Within HSE06 hybrid DFT, a two-dimensional crystal of BiSbTe3 is found to have an E_vac − E_VBM of 5.43 eV.